[DFT-r2SCAN] Cu2ZnHg3B2Se8 (C2, #5): formation energy referenced to the I-4 phases of CuHg2BSe4 and CuZn2BSe4 = -1.267 meV atom⁻¹